Calculated properties

Q: What does hybrid DFT (HSE06) give for As substituting for Se in NpSbSe (space group P4/nmm) (1 in every 8 substituted)?
A: The net μ_spin per cell is 31.07 μ_B and the largest on-site spin moment is 3.675 μ_B.